Simulation summary

ruthenium [P6₃/mmc], Nᵢ diffusion, along the [001] axis of maximum diffusivity | r2SCAN+rVV10 + harmonic transition-state theory on rescaled r2SCAN geometries and vibrations (remark: the same calculation in r2SCAN missed its lab check on diffusivities) | log10 of the diffusion coefficient in m²/s at 100 °C: -20.7 | log10 of the diffusion coefficient in m²/s at 400 °C: -14.4 | log10 of the diffusion coefficient in m²/s at 800 °C: -11.5 | Arrhenius activation energy Ea of diffusion at 400 °C: 1.05 eV | log10 of the diffusion pre-exponential factor D0 (m²/s) at 400 °C: -6.5
missing N atom near the SiO₂-on-Si₃N₄ interface, 5.8 Å deep in amorphous Si₃N₄ measured from interface 1, site bonded to 3 Si atoms, Fermi level at its own VBM, N₂ molecules as reservoir | HSE06 (remark: one site in one model; probably a metastable form; not checked against measurements) | E_form(q = -1): 5.41 eV
free-standing HfO₂ slab (parent phase: non-polar orthorhombic Pbcn, orientation: (100), cation layers: 8), indices defined for lattice constants 4.9, 5.7, 5.2 Å, nothing adsorbed | HSE06 on r2SCAN+rVV10 geometries (remark: not checked against measurements; the k-mesh can miss a band edge) | electron affinity (EA) based on the bulk conduction band edge, averaged over the top and bottom surfaces: 2.40 eV
tetragonal Hf₀.₅Zr₀.₅O₂ (P42/nmc) whose cation sites are 6.25% Al and 3.12% Ce and whose O sites are 1.56% vacant for charge compensation, no applied stress, one SQS realization with cell contents Zr₁₅Hf₁₄Al₂CeO₆₃ | LDA (remark: not checked against measurements; the tetragonal cell is distorted, and is tetragonal only on average) | shortest edge length of the pseudo-cubic unit cell: 5.021 Å | bpc (apc ≤ bpc ≤ cpc): 5.039 Å | longest pseudocubic lattice constant: 5.130 Å
beta-Ga2O3 [C2/m], vacancy of O next to a vacancy of O, on the O site with 3 Ga neighbours at a mean 1.91 Å and the O site with 3 Ga neighbours at a mean 1.87 Å, net spin 1 μB at charge +1 and 0 μB at charge 0, in a metastable form at charge 0 | r2SCAN (remark: one charge is never the lowest (negative U); the host also self-traps holes; such values missed their lab check) | full width at half maximum of the emission band at 0 K for hole capture at charge 0: 0.46 eV
bare Mo(110) slab, MoO2Cl2 adsorbed on a full inhibitor layer of trimethylamine (bound by NMe3 → C3H8N* + ½ H2; 3.3 per nm²), less one molecule per cell,, simulation cell cross-section 1.54 nm² | optB88-vdW//r2SCAN+rVV10 (remark: not checked against measurements; a better pose may have been missed; its electronic state is in doubt) | non-dissociative adsorption energy (negative if bound): -4.17 eV
layered hexagonal (held flat) Ga0.75Sc0.25N with La on 8.33% of the cation sites, stress-free, one quasi-random Ga32Sc12La4N48 cell | LDA (remark: not checked against measurements) | total energy difference with respect to the wurtzite phase: 235.7 meV per formula unit
Si0.5Ge0.5(100)-(2×1), with one H on each dimer atom, F atom (in C4F6; bonded to C; F-C 1.37 Å; one of 3 alike) of reacted hexafluorobutadiene (inserted into a surface Ge-Si bond), coverage 0.82 per nm² | r2SCAN+rVV10 (remark: one random arrangement of the alloy; other products may be lower) | height above the topmost non-hydrogen atom of the adsorbate-free surface: 2.4 Å
amorphous SiO2 with 4.1 OH per nm², tricarbonyl(trimethylenemethane)ruthenium adsorbed, 1.45 nm² cell | transition-state theory on HSE06-D3(BJ)//r2SCAN+rVV10 (remark: not checked against measurements; one patch of a glass that a learned potential made; the reference surface relaxed to a lower form; the slab has a lower form) | Arrhenius Ea for molecular desorption at 250 °C: 0.82 eV | log10 of the molecular desorption rate constant in s⁻¹ at 150 °C: 7.9 | log10 of the molecular desorption rate constant in s⁻¹ at 250 °C: 9.8 | log10 of the molecular desorption rate constant in s⁻¹ at 350 °C: 11.0 | log10 of the molecular desorption rate constant in s⁻¹ at 450 °C: 11.9
non-crystalline silicon oxycarbide containing 9 atom % C but no H (simulation cell Si₄₂C₁₀O₆₄), reaction Si-O + HF → Si-F + H-O of one molecule with one Si-O bond, one bond chosen as representative, 1.61 Å long, coordination 4 O at the attacked Si and 2 Si at the leaving O, angle at that O 122° | transition-state theory on r2SCAN+rVV10 (remark: not checked against measurements; the glass is a bond-switching model; the attacked bond doesn't fully break; no tunnelling or back reaction) | common logarithm of the preexponential factor A in s⁻¹ (T = 25 °C, zero-point contribution included): 13.4 | log₁₀ k (k in s⁻¹, from the reactant complex, 400 °C): 3.6 | log10 of the number of reactions per bond per second at 400 °C when equilibrated with the gas at 1 bar: 0.1 | common logarithm of the preexponential factor A in s⁻¹ (T = 400 °C, zero-point contribution included): 12.5 | log₁₀ k (k in s⁻¹, from the reactant complex, 900 °C): 7.1 | log10 of the number of reactions per bond per second at 900 °C when equilibrated with the gas at 1 bar: 2.5
hydroxylated MgO(111), with 13.1 bridging OH per nm², etch step *Mg + *OH + HBr(g) → *Mg-Br + H2O(g) (HBr turning OH into H2O), supercell cross-section 0.91 nm² | HSE06-D3(BJ)//r2SCAN+rVV10 (remark: not checked against measurements) | reaction energy from separated reactants to separated products: -0.67 eV
Mg-substituted Pbca Hf₀.₅Zr₀.₅O₂ (antipolar orthorhombic), Mg/(all cations) = 3.12%, compensating O vacancy site fraction = 1.56%, εxx = εyy = 0% referred to the polar phase's (111) plane, this phase's own lowest-energy orientation, one SQS realization, Zr₁₆Hf₁₅MgO₆₃ | PBEsol (remark: not checked against measurements) | energy relative to the polar o-phase (Pca2_1) film: -9.7 meV per formula unit
one Pb atom on free-standing pristine monolayer 1T-HfS2 | RPBE on r2SCAN+rVV10 geometries (remark: the same calculation in r2SCAN+rVV10 missed its lab check) | maximum binding energy over all sites, relative to the free atom (positive = bound): 1.51 eV
PtSi [Pnma], interstitial N | r2SCAN (remark: not checked against measurements; the crystal distorts easily, so it may depend on the cell; a host atom left its site as it relaxed) | formation energy above that of the most favorable N site, at the Pt-rich extreme where the formation energy of a native defect falls to zero: 1.71 eV | formation energy above that of the most favorable N site, at the Si-rich extreme where the formation energy of a native defect falls to zero: 2.27 eV | formation energy relative to the most stable N site, at the midpoint of the chemical potential range: 1.99 eV
gas-phase reaction La(NCO)3 → La(NCO)2 + NCO | a collision-limit estimate on CCSD(T)//PBE0-D3(BJ) (remark: not checked against measurements) | log10(k∞,max/s⁻¹) at 200 °C: -37.1 | log10(k∞,max/s⁻¹) at 300 °C: -27.4 | log10(k∞,max/s⁻¹) at 400 °C: -20.6
heavily doped SiGe (F-43m) with 1.56% substitution of Ge by P ([P] = 3.7×10²⁰ cm⁻³), chemically ordered alloy, periodic neutral impurities, r2SCAN lattice of the undoped host, spin-orbit coupling neglected | TASK on r2SCAN geometries (remark: not checked against measurements) | VBM shift upon doping, with host-core alignment: -0.030 eV | Bloch spectral weight of the VB edge: 99 % | VBM weight on P: 0.5 % | ΔE_CBM (doped minus undoped, host cores aligned): -0.059 eV | unfolded weight at the conduction band edge Ec: 96 % | fraction of the conduction band edge state on phosphorus: 2.8 %
the aqueous cleavage of the Si-N bond of Si(SiH3)(NH2)2-NHSiH3 (a cluster model of silicon-rich nitride) by water (helped by H3PO4), 3 further explicit waters, etchant at 1 mol/L, associative path | ωB97M-V/SMD//B3LYP-D4 (remark: this method missed its lab check; probably overstates the barrier, as another protonated group would leave first; ωB97M-V's Si-N barriers are far below those from measured etch rates) | ΔG‡ at 25 °C (maximum rise in G from the reactants or any prior on- or off-path minimum): 62.1 kJ mol⁻¹ | log10(k_Eyring/s⁻¹) per bond at 25 °C with 1 mol/L etchant: 1.9
hR6-calcium disilicide | RPBE + Boltzmann transport (remark: the same calculation in r2SCAN missed its lab check) | a-axis electron mean free path at 295 K, ρλ/ρph: 12.8 nm | λc at 295 K, electron mean free path from (ρλ)_c/ρph,c: 26.0 nm | a-axis electron mean free path at 295 K (current-weighted average): 14.6 nm | λe along c (current-weighted, T = 295 K): 29.5 nm
the reaction NH3* + I* → NH2* + HI* on Rh(111) | harmonic transition-state theory on optB88-vdW//rev-vdW-DF2 (remark: the same calculation in rev-vdW-DF2 missed its lab check on barriers; only an estimate, as no saddle converged) | log10(kf/s⁻¹) at 200 °C, per site at unit coverages: -12.4 | log10(kf/s⁻¹) at 300 °C, per site at unit coverages: -8.0 | log10(kf/s⁻¹) at 400 °C, per site at unit coverages: -4.8 | lg(k_rev/s⁻¹) at 300 °C, site-normalised, unit coverages: 9.1
gaseous CH2=CMeCOOMe, name: methyl methacrylate | r2SCAN-D4//ωB97X-D3(BJ) (remark: not checked against measurements; the ion is at best metastable) | anion vertical electron detachment energy (VEDE): 0.32 eV
a regular Al-O bond near the interface of amorphous Al2O3 on amorphous SiO2, 0.6 Å into the amorphous Al2O3 from interface 1, total charge 0, reaction: Al-O + H2O → Al-OH + H-O | r2SCAN+rVV10 (remark: one path at one site in one model; the bonds that change differ from those named; an end point may not be fully relaxed; the path dips below its end; not checked against measurements) | reaction energy ΔEr (EFS − EIS): 1.00 eV
an isolated pair of neutral Cl and Lu atoms, lowest electronic state found, head-on collision, by centre-of-mass energy | scalar-relativistic MP2 (remark: not checked against measurements) | minimum approach distance at an energy of 1 eV: 1.716 Å | minimum approach distance at an energy of 3 eV: 1.662 Å | minimum approach distance at an energy of 10 eV: 1.528 Å | minimum approach distance at an energy of 30 eV: 1.324 Å | minimum approach distance at an energy of 300 eV: 0.814 Å | minimum approach distance at an energy of 1000 eV: 0.580 Å
amorphous phase of In-Ga-Zn-O with 3:1:2 cation stoichiometry, In atom (bonded to 5 O; 2.60 Å from the defect) at interstitial H (charge +1; as a hydroxyl; nearest metals Zn at 2.2 Å, Ga at 2.5 Å, In at 2.6 Å, In at 2.9 Å and In at 2.9 Å) | LAK on r2SCAN geometries (remark: such values missed their lab check, which had only other elements; a learned potential made the glass; the sign means little, as η is near 1) | ¹¹⁵In nuclear quadrupole coupling constant (C_Q): 168 MHz
gaseous AsH2(tBu) | PBE0-D3(BJ) | interatomic distance between the central arsenic atom and the hydrogen atom of the ligand: 1.522 Å | interatomic distance between the central arsenic atom and the carbon atom of the ligand: 1.999 Å | central As atomic charge from intrinsic atomic orbitals: 0.17 e | net Bader charge on the As center: 0.78 e
MFM capacitor at V = 0 (film: Pca21 Hf₀.₅Zr₀.₅O₂ (001), both electrodes: Mo (110)), 8 cation planes thick, ordered alloy, bcc Mo strained to fit the film, abrupt single-domain model, polarization counted from cubic fluorite, with 1/2 O added and 1/2 H added for each outermost cation at its top interface, polarized toward the top interface | r2SCAN+rVV10 (remark: the same calculation in HSE06 missed its lab check) | Φn (P pointing away from the interface): 1.61 eV | electron barrier Φe at the interface with positive bound polarization charge: 1.48 eV | EF − EV at the interface that the polarisation points away from: 3.00 eV | hole Schottky barrier height with polarization pointing toward the interface: 3.13 eV
surface reaction Al(CH₃)I* → Al(CH₃)* + I* on the Al-terminated γ-TiAl(110) surface | harmonic transition-state theory on rev-vdW-DF2 (remark: this method missed its lab check on barriers) | log₁₀ of the forward rate constant kf (s⁻¹) at 200 °C: 12.2 | log₁₀ of the forward rate constant kf (s⁻¹) at 300 °C: 12.2 | log₁₀ of the forward rate constant kf (s⁻¹) at 400 °C: 12.2 | lg(k_rev/s⁻¹) at 300 °C, site-normalised, unit coverages: 11.5
LaIr2Si2 [P4/nmm], r2SCAN structure | PBEsol + Boltzmann transport with a constant mean free path (remark: not checked against measurements) | transverse Lorentz-force magnetoresistance Δρ/ρ (mean over three axes, B × MFP = 100 T nm): 0.62 % | transverse Lorentz-force magnetoresistance Δρ/ρ (mean over three axes, B × MFP = 1000 T nm): 23 % | orbital Δρ∥/ρ0 averaged over three axes at Bℓ = 100 T·nm: 0.22 % | orbital Δρ∥/ρ0 averaged over three axes at Bℓ = 1000 T·nm: 4.4 %
unmodified cobalt (0001), ordered monolayer of the amine C18H39N (R-NH2 → RNH2*, R = octadecyl), 1-molecule cell, 4.76 molecules/nm² | rev-vdW-DF2 (remark: this kind of calculation missed its lab check) | coating thickness t (highest atom of the surface before coating to highest atom of the monolayer, H ignored): 21.3 Å
a-InGaZnO₄ (cooling rate 270 K/ps), O atom (bonded to 2 In and 1 Zn; 3.87 Å from the defect) at an O vacancy (charge 0; the missing O was bonded to 1 In, 1 Ga and 2 Zn; nearest metals Ga at 1.7 Å, In at 1.8 Å, Zn at 2.5 Å, Zn at 2.6 Å and Ga at 3.4 Å) | HSE06 on r2SCAN geometries (remark: such values missed their lab check; a learned potential made the glass) | ¹⁷O QCC (C_Q): 5.93 MHz
180° domain wall on the (112̄0) plane in wurtzite AgI, armchair polarity inversion boundary | HSE06 on r2SCAN+rVV10 geometries (remark: not checked against measurements; a lower form on the path isn't counted) | γDW: 81.8 mJ/m² | domain-wall motion barrier per unit wall area: 35.9 mJ/m²
amorphous Ga-Zn mixed oxide with a molar Ga-to-Zn ratio of 5:1, O atom (bonded to 3 Ga; 2.55 Å from the defect) at interstitial H (charge -1; as H on metal; nearest metals Ga at 1.6 Å, Ga at 2.5 Å, Ga at 2.8 Å, Ga at 3.0 Å and Ga at 3.3 Å) | HSE06 on r2SCAN geometries (remark: such values missed their lab check; a learned potential made the glass; usually not the lowest form at this charge) | ¹⁷O QCC (C_Q): 5.07 MHz
S on O's site near the interface of amorphous Al2O3 on monolayer MoS2, 1.0 Å deep in the a-Al₂O₃ layer measured from interface 1, bonded to 3 Al | HSE06+D3(BJ) (remark: one site in one model; a metastable level; includes a wider rearrangement of the stack; not converged with the cell's size; this method missed its lab check; includes rebonding) | vertical level above valence band of monolayer MoS2 (charge +2 to +1): 1.79 eV | E_rel (q: +2 → +1, after the vertical transition): 0.92 eV | mass-weighted distortion ΔQ (+2/+1): 9.4 amu^½ Å